Calculated properties

RPBE predicts that one In adatom on TiN(111) fully covered with NH at the bulk-continuation N sites (remark: the same calculation in r2SCAN+rVV10 missed its lab check on metal adatoms; an idealized termination) has an E_ads (vs. isolated atom, negative = bound) of -1.171 eV. DD-RSH-CAM predicts that interstitial Al in HfZrO4 [P-1] (an ordered alloy) has a shortest Al–O bond length, q = 0 of 1.83 Å and a shortest Al–O bond length, q = -1 of 1.91 Å. harmonic transition-state theory on rev-vdW-DF2 gives the Hf(HBr)NBr3* fragmentation step giving HfNBr3* + HBr* on a HfN(100) slab with an Hf/N mixed termination (remark: this method missed its lab check on barriers; freeing the products takes more than this barrier; only an estimate, as no saddle converged; a reactant or product has no intact minimum) a 200 °C forward rate constant, log10(k/s⁻¹) of 9.5, a 300 °C forward rate constant, log10(k/s⁻¹) of 10.0 and a 400 °C forward rate constant, log10(k/s⁻¹) of 10.2. binary-encounter-Bethe (BEB) theory on G0W0 levels//ωB97X-D3(BJ) gives gaseous Nb(OH) (name: hydroxoniobium) (remark: not checked against measurements) an electron-impact TICS at 8 eV of 0.532 Å², an electron-impact TICS at 10 eV of 1.69 Å², an electron-impact TICS at 12 eV of 2.69 Å², an electron-impact TICS at 15 eV of 4.16 Å², an electron-impact TICS at 20 eV of 5.99 Å² and an electron-impact TICS at 30 eV of 7.95 Å². rev-vdW-DF2 predicts that the band of the Ge-B stretch of BH2 bonded to two Ge (the lower in wavenumber of 2 such; one mode per cell) at the reacting site after the step BH3(g) + H* → BH2* + H2(g) (at a surface Ge atom next to Ge) on H:Si(001)-2×1 (2.4 nm² cell) (remark: the product may have lower forms) has a bond length averaged over the stretching bonds of 2.206 Å. r²SCAN molecular dynamics predicts that the recoil ejection of Hf from the surface of (001) face of monoclinic HfO2, reconstructed while bare and then modified by O-to-S exchange at 0.9 per nm² (kick along the outward normal to the Hf atom, which has 5 Hf-O and 1 Hf-S bonds to the surface and lies 0.88 Å below the highest atom, 1.06 nm² cell at 0 K, one trajectory after a recoil of 15.38 eV) (remark: may be off, as the trajectory didn't conserve energy well) has a net potential-energy increase ΔEp after 14.25 fs of 1.50 eV, a net potential-energy increase ΔEp after 26.31 fs of 2.93 eV, a net potential-energy increase ΔEp after 42.06 fs of 4.58 eV, a net potential-energy increase ΔEp after 59.28 fs of 6.23 eV, a net potential-energy increase ΔEp after 74.28 fs of 8.10 eV and a net potential-energy increase ΔEp after 100.18 fs of 10.74 eV. r2SCAN predicts that an O atom (bonded to 2 Ga and 1 Zn; 3.23 Å from the defect) at interstitial H (charge +1; as a hydroxyl; nearest metals Ga at 2.4 Å, Ga at 2.6 Å, Zn at 2.6 Å, Ga at 2.6 Å and Zn at 3.2 Å) in a-Ga-Zn-O (cation ratio Ga:Zn = 2:1) (remark: not checked against measurements; a learned potential made the glass; without the cell's charged background, about 0.2 eV higher per unit of positive charge; with the core hole its sign may differ) has a ΔEB(O 1s, initial state) with respect to the pristine-film O average of 0.26 eV and an initial-state O 1s core-level binding energy shift relative to the same atom in the defect-free structure of 0.08 eV. HISS gives antimony at the lanthanum position (SbLa) in hexagonal La2O3 [P-3m1] (net spin 1 μB at charge -1 and 0 μB at charge -2, in a metastable form at charge -2) (remark: one charge is never the lowest (negative U); the host also self-traps holes; such values missed their lab check) a vertical luminescence energy for valence-band hole capture, initial defect charge -2 of 3.09 eV and a vertical photoionization energy for hole emission from charge state -1 of 5.72 eV. r²SCAN+rVV10 gives a C atom (in C2H8N, which has no bond to the surface; bonded to 3 H and N; one of 2 alike) of reacted HNMe2 (turned into C2H8N (with H from the slab, with no bond to the surface)) on sphalerite-type ZnS(110) with one H2S for each top-layer Zn, one third of them dissociated into SH and H (coverage 0.82 per nm²) (remark: the surface is metastable, as it has a lower form; other products may be lower) a r(C-H) of 1.09 Å, a r(C-N) of 1.48 Å and a vertical offset Δz from the highest non-H atom of the pre-adsorption surface of 1.7 Å. r²SCAN+rVV10 gives As substituting for Si at the coincidence interface of Pnma NiSi(010) with two sheets of graphene (one solute atom per 1.13 nm², matched at 4:21 surface cells, rotated by 12.6°, graphene strained by 2.4% and 1%) (remark: not checked against measurements; an idealized interface, with no sites tried inside the graphene) a free-surface segregation energy from a substitutional site in bulk NiSi (negative if bound), solute on the NiSi fracture surface of -1.32 eV. HSE06 ΔSCF on r²SCAN+rVV10 geometries gives a C atom (in a molecule with no bond to the surface; bonded to 3 H and Si; C-Si 1.86 Å; one of 3 alike) of intact adsorbed SiMe4 on clean amorphous InGaZnO4 (coverage 0.86 per nm²) (remark: its lab check passed, but had no case like this; one small patch, and a learned potential made the glass) a C 1s core-level binding energy (CLBE, from the surface's pre-adsorption vacuum level, aligned to one measured peak) of 290.20 eV. r2SCAN gives an O atom (bonded to 2 Ga and 1 Zn; 3.87 Å from the defect) at an O vacancy holding one H (charge -1; as H on metal; the missing O was bonded to 2 Ga and 2 Zn; nearest metals Ga at 1.1 Å, Ga at 1.7 Å, Zn at 2.3 Å, Zn at 2.4 Å and Zn at 3.5 Å) in amorphous Ga-Zn oxide (Ga:Zn = 1:1) (remark: not checked against measurements; a learned potential made the glass; metals trap two of the electrons; without the cell's charged background, about 0.2 eV higher per unit of positive charge; with the core hole its sign may differ) a ΔEB(O 1s, initial state) with respect to the pristine-film O average of -0.33 eV and an initial-state O 1s core-level binding energy shift relative to the same atom in the defect-free structure of -0.08 eV. HSE06-D3(BJ)//r²SCAN+rVV10 gives the reaction O-SiMe2(OMe)* + H2O → O-SiMe2(OH)* + MeOH (co-reactant's ligand exchange; following O-H* + SiMe2(OMe)2 → O-SiMe2(OMe)* + MeOH; the grafted Si is bonded to one O of the surface) on α-cristobalite SiO2(101) slab with 4.9 single Si–OH groups per square nanometer of surface (1.63 nm² cell) (remark: r2SCAN+rVV10 missed its lab check on barriers; a higher saddle may lie on the way) an activation energy from the adsorbed state of 1.43 eV, a saddle-point energy relative to the reactant asymptote of 0.65 eV and a reverse barrier height measured from the adsorbed product state of 1.50 eV. rev-vdW-DF2 predicts that subsurface F_i in W(110) (the most weakly bound atom of an adsorbed layer of 10.5 F atoms/nm² (6 per cell), with the others left on the surface, most stable site 2.15 to 4.3 Å deep) has a vertical position of F above the clean surface's outermost atoms of -3.59 Å, a closest fluorine–tungsten contact distance of 2.06 Å, a r(F···F) to the closest other F in the layer of 5.31 Å and a partial charge on F from Bader analysis of -0.83 e. transition-state theory on r²SCAN+rVV10 gives the etch step (*N)2(*NH)SiF + HF(g) → (*N)2SiF2···*NH2 (HF adding across the Si-N back bond (to *NH)) on β-Si3N4(0001) with 6.0 OH and 6.0 NH per nm² (1.50 nm² cell) (remark: this method missed its lab check on barriers; the surface is metastable, as it has a lower form) a log10(k/s⁻¹) for barrier crossing from the adsorbed state at 25 °C of -9.6, a log10(k/s⁻¹) for barrier crossing from the adsorbed state at 250 °C of -0.2 and a log10(k/s⁻¹) for barrier crossing from the adsorbed state at 600 °C of 4.8. r²SCAN on r²SCAN+rVV10 geometries predicts that intact adsorbed TiF4 on clean Mo(110) surface (coverage 0.89 per nm²) has an adsorbate-modified work function of 5.05 eV. LAK on r²SCAN geometries predicts that an O atom (bonded to 3 Ga; 2.84 Å from the defect) at an O vacancy holding one H (charge +1; as H on metal; the missing O was bonded to 3 Ga; nearest metals Ga at 1.9 Å, Ga at 2.1 Å, Ga at 2.1 Å, Ga at 3.0 Å and Ga at 3.2 Å) in glassy Ga2O3 (remark: such values missed their lab check; a learned potential made the glass) has a NQCC C_Q for ¹⁷O of 5.24 MHz. LAK with a full core hole on r²SCAN geometries gives an O atom (of a hydroxyl; neighbours Zn at 1.99 Å (which has 4 O), In at 2.15 Å (6 O); H at 0.986 Å; 0.99 Å from the defect) at interstitial H (charge +1; as a hydroxyl; nearest metals Zn at 2.3 Å, Zn at 2.5 Å, In at 2.7 Å, Ga at 2.9 Å and Ga at 3.0 Å) in amorphous In-Ga-Zn-O (In:Ga:Zn = 2:2:1) (remark: such values missed their lab check; a learned potential made the glass; includes a lasting rearrangement of the glass) a shift in the O K-edge absorption threshold with respect to the same atom without the defect of 1.34 eV and an O K-edge XANES centroid shift (same atom, with defect minus without) of 1.09 eV. r2SCAN gives a free-standing 0.7 nm thick (001) film of Ni2Si [Pnma] (12 atomic layers, both faces Ni-terminated and cut 0.64 Å above the next Si layer, 300 K, current along [010], by projection on atomic spheres) a relative contribution of atomic layer 7 from the top (nickel) to the ballistic conductance of 10.9 %, a relative contribution of atomic layer 8 from the top (silicon) to the ballistic conductance of 1.9 %, a relative contribution of atomic layer 9 from the top (nickel) to the ballistic conductance of 10.4 %, a relative contribution of atomic layer 10 from the top (nickel) to the ballistic conductance of 12.3 %, a relative contribution of atomic layer 11 from the top (silicon) to the ballistic conductance of 1.9 % and a relative contribution of atomic layer 12 from the top (nickel) to the ballistic conductance of 12.7 %. r2SCAN gives B on C's site next to a vacancy of C in C [Fd-3m] (net spin 1 μB at charge 0 and 2 μB at charge -1) (remark: this method missed its lab check) an acceptor ionization energy (0/-1) of 1.39 eV and a (0/-1) CTL below the CBM of 2.97 eV. r²SCAN+rVV10 predicts that a bilayer of BiTeCl (Te-Bi-Cl from the bottom) in AbC AcB stacking (sites lettered from the bottom, anions in capitals) has a d_int (distance between the layers' facing atomic planes) of 3.088 Å, an interlayer shear mode of rigid layers of 12.3 cm⁻¹ and an interlayer breathing frequency ωLB in the rigid-layer model of 22.7 cm⁻¹. RPBE ΔSCF on r²SCAN+rVV10 geometries predicts that a Br atom (in Br2Si; bonded to Si, and to Ir of the surface) of reacted SiBr4 (split into Br2Si (on Ir and O) and 2 × Br (on Ir)) on Ir(111)-(2×2) with 0.25 ML of O in fcc sites (coverage 0.98 per nm²) (remark: not checked against measurements; other products may be lower) has a Br 3d5/2 binding energy shift relative to Br bonded to Si in gas-phase SiBr4 (work function of the adsorbate-free surface added) of -1.97 eV. transition-state theory on r²SCAN+rVV10 gives the reaction Ta-O + H2S → Ta-SH + H-O of one molecule with one Ta-O bond in Ta2O5 with an amorphous structure (at one 1.94 Å bond picked for a low product, with the attacked Ta bonded to 6 O, and the leaving O to 2 Ta at an angle of 133° to the bond) (remark: not checked against measurements; a learned potential made the glass; other bonds change too; may be several orders of magnitude too high; the search is unsure in glasses with a metal; the attacked bond doesn't fully break; a higher saddle may lie on the way; no tunnelling or back reaction) a decadic logarithm of the rate in s⁻¹, normalised per bond, with the dissolved molecules in equilibrium with 1 bar of gas at 25 °C of -58.5. r2SCAN gives the recoil ejection of GeF from the surface of clean Ge(100)-p(2×2) (buckled dimers) + 1.6 HF/nm² (kick along the outward normal to the group GeF as a whole, which has 3 Ge-Ge bonds to the surface and whose Ge lies 1.68 Å below the highest atom, 1.28 nm² cell at 0 K) a mean length of its Ge-Ge bonds to the surface before the kick of 2.47 Å, an intragroup Ge-F bond length before the kick of 1.78 Å and an initial net Bader charge of the group of -0.05 e. HISS gives interstitial H in amorphous In2O3 (in cells of 150 atoms) (18 sampled sites that can trap electrons, Fermi level at the conduction band minimum) (remark: a learned potential made the glass; not checked against measurements) a fraction of sites with stable charge state +1 of 100 %. r2SCAN gives an In atom (bonded to 6 O; to 5 O without the defect; 2.61 Å from the defect) at an O vacancy holding two H (charge 0; as two H on metals; the missing O was bonded to 4 In; nearest metals In at 1.7 Å, In at 2.4 Å, In at 2.4 Å, In at 2.8 Å and Zn at 3.7 Å) in a-In-Zn-O (cation ratio In:Zn = 2:1) (remark: not checked against measurements; a learned potential made the glass; includes a lasting rearrangement of the glass; with the core hole its sign may differ) a ΔEB(In 1s, initial state) with respect to the pristine-film In average of 0.38 eV and an initial-state In 1s core-level binding energy shift relative to the same atom in the defect-free structure of 0.41 eV. r2SCAN gives vacancy-mediated calcium diffusion in Nb [Im-3m] (on Nb's site, paired with a vacancy of Nb) (remark: this method missed its lab check on differences between solutes) an activation energy for diffusion including vacancy formation, thermal equilibrium vacancies of 2.72 eV and an activation energy of diffusion at a fixed vacancy concentration of -0.06 eV. transition-state theory on RPBE//r²SCAN+rVV10 predicts that the reaction OH* + H2S → SH* + H2O (surface group's replacement) on hydroxylated anatase TiO2(001) surface with a terminal OH density of 4.7 nm⁻² (1.28 nm² cell) (remark: not checked against measurements) has a log₁₀ of the rate of crossing the barrier from the gas, per free site, in s⁻¹, at p = 1 Torr and T = 100 °C of -13.5, a log₁₀ of the rate of crossing the barrier from the gas, per free site, in s⁻¹, at p = 1 Torr and T = 200 °C of -10.2, a log₁₀ of the rate of crossing the barrier from the gas, per free site, in s⁻¹, at p = 1 Torr and T = 300 °C of -8.0 and a log₁₀ of the rate of crossing the barrier from the gas, per free site, in s⁻¹, at p = 1 Torr and T = 400 °C of -6.5. HSE06 on r²SCAN geometries gives a Zn atom (bonded to 4 O and 1 H; to 4 O without the defect; 1.96 Å from the defect) at an O vacancy holding one H (charge -1; as H on metal; the missing O was bonded to 2 Ga and 2 Zn; nearest metals Ga at 1.8 Å, Zn at 2.2 Å, Ga at 2.4 Å, Zn at 3.3 Å and Ga at 3.6 Å) in amorphous In-Ga-Zn-O (In:Ga:Zn = 1:3:2) (remark: such values missed their lab check; a learned potential made the glass; metals trap two of the electrons, and in HSE06 such forms are almost never as stable as charge +1) a ⁶⁷Zn quadrupolar coupling constant C_Q of 39.8 MHz. r2SCAN gives an additional H atom in a-Ru80P20 (in one cell, at the most stable site, with nearby atoms Ru 1.87, Ru 1.89, Ru 1.97, Ru 2.04, Ru 2.05 Å away) (remark: a learned potential made the glass) a partial charge on hydrogen from Bader analysis of -0.19 e, an approx. partial volume V_H of 1.9 Å3 and a largest displacement magnitude among host atoms (on Ru) of 0.08 Å. DD-RSH-CAM predicts that the silicon interstitial (Si_i) in Al7BN8 [Cm] (an ordered alloy) (remark: a lower state may be missing; the guest may have taken a host atom's site; not converged with the cell's size; this method missed its lab check) has a (+4/+2) CTL above the VBM of 2.64 eV and a (+4/+2) CTL below the CBM of 3.26 eV. r²SCAN ΔSCF gives Ge on Zr's site next to Nb on Zr's site in monoclinic ZrO2 [P21/c] (charge +1, atom: O with 1 Ge at 1.93 Å, 1 Nb at 2.13 Å and 1 Zr at 2.20 Å, 1.9 Å from the defect) (remark: such values missed their lab check) an O 1s BE shift referenced to the same crystallographic site in the pristine host of 0.48 eV, an O 1s binding energy minus its site-averaged value in the defect-free lattice of 0.26 eV, an O 1s initial-state CLS vs. the equivalent site in defect-free bulk of 0.63 eV and a core-hole screening component of the oxygen 1s XPS chemical shift vs. the same crystallographic site in the defect-free crystal of -0.15 eV.